[HSE06-D3(BJ)//r2SCAN+rVV10] Si(110) surface with all other surface sites capped by H, reaction SiH4(g) → SiH3* + H* (dissociative adsorption) at two top atoms that face each other across a trough (bare Si and bare Si), surface supercell of 1.25 nm² (remark: r2SCAN+rVV10 missed its lab check on barriers; a barrierless path may exist): energy barrier measured from the adsorbed state = 0.12 eV, saddle-point energy relative to the separated reactants = -0.16 eV, barrier for the reverse reaction = 2.35 eV, ΔE‡_overall, largest rise from any state to a subsequent one = 0.12 eV
[r2SCAN+rVV10] Ge(001)-(2×1) with no spectator adsorbates around the reaction site, reaction SiCl2* → SiCl* + Cl* (decomposition of an adsorbed fragment; the group's Cl moves to a surface Ge atom that is two bonds from its site) bridging the two atoms of one dimer (Ge and Ge), surface supercell of 2.56 nm² (remark: this method missed its lab check on barriers): activation energy = 0.85 eV, barrier for the reverse reaction = 0.53 eV
[ωB97M-V//r2SCAN+rVV10] α-cristobalite SiO2(101) with 4.9 single silanols per nm², reaction O-SiMe3* + Ti(OiPr)4 → O-Ti(OiPr)3* + SiMe3(OiPr) (inhibitor's displacement; following O-H* + SiMe3(NMe2) → O-SiMe3* + HNMe2; the grafted Si is bonded to one O of the surface), 1.63 nm² cell (remark: not checked against measurements; a higher saddle may lie on the way; a lower path may exist): energy barrier measured from the adsorbed state = 2.03 eV, saddle-point energy relative to the separated reactants = 0.55 eV, reverse barrier from the adsorbed products = 1.50 eV, overall barrier height, largest energy difference between any state and a later, higher one, counting desorption = 2.03 eV
[ωB97M-V//r2SCAN+rVV10] fluorinated β-Ga2O3(010) with 11.6 F/nm², ligand transfer F* + SiH4 → H* + SiH3F, which hands H to a top Ga atom (originally bonded to 3 F and 2 O), cell area 1.37 nm² (remark: r2SCAN+rVV10 missed its lab check on barriers; the surface is metastable, as it has a lower form): energy barrier from the adsorbed state = 0.51 eV, transition-state energy vs. reactants at infinite separation = -0.07 eV, reverse barrier from the adsorbed products = 1.01 eV, maximum energy climb along the path through desorption, from any state to a later one = 0.85 eV
[r2SCAN+rVV10] Cl-covered Ge(001)-2×1, reaction SiH3(g) + Cl* → SiH3Cl(g) (abstraction by a radical) at a surface Sn atom next to Ge, 2.56 nm² cell (remark: this method missed its lab check on barriers; no saddle was found): activation barrier relative to the start of the reaction pathway = 0.00 eV, overall barrier height, largest energy difference between any state and a later, higher one, counting desorption = 0.29 eV
[ωB97M-V//r2SCAN+rVV10 with a CCSD(T) cluster correction] β-Si3N4(0001) with 6.0 × 10^14 cm⁻² NH2 and 6.0 × 10^14 cm⁻² NH, etch step (*N)SiF3 + HF(g) + H2O(g) → *NH + H2O(g) + SiF4(g) (HF breaking the last Si-N back bond, with H2O as the proton's relay; once the site has reacted with 2 HF; the site also has a dative bond), cell area 1.50 nm² (remark: r2SCAN+rVV10 missed its lab check on barriers; the reference surface relaxed to a lower form): energy barrier from the adsorbed state = 1.52 eV, transition-state energy vs. reactants at infinite separation = 0.29 eV, reverse barrier from the adsorbed products = 2.17 eV, maximum energy climb along the path through desorption, from any state to a later one = 1.52 eV
[rev-vdW-DF2//r2SCAN+rVV10] clean GaAs(110), reaction AsH2C(CH3)3(g) → AsHC(CH3)3* + H* (dissociative adsorption; AsHC(CH3)3 goes to the Ga atom and H to the As atom) at two top atoms that face each other across a trough (bare Ga and bare As), 1.35 nm² cell (remark: r2SCAN+rVV10 missed its lab check on barriers): energy barrier measured from the adsorbed state = 0.53 eV, saddle-point energy relative to the separated reactants = -0.28 eV, barrier for the reverse reaction = 0.11 eV
[rev-vdW-DF2//r2SCAN+rVV10] fluorinated α-Al2O3(0001), with 10.2 F per nm², ligand transfer F* + GaCl3 → Cl* + GaFCl2, which hands Cl to a top Al atom (originally bonded to 2 O and 2 F), 1.37 nm² cell (remark: r2SCAN+rVV10 missed its lab check on barriers; a higher saddle may lie on the way; the starting site has a lower form): energy barrier from the adsorbed state = 0.50 eV, transition-state energy vs. reactants at infinite separation = -0.40 eV, reverse barrier from the adsorbed products = 0.16 eV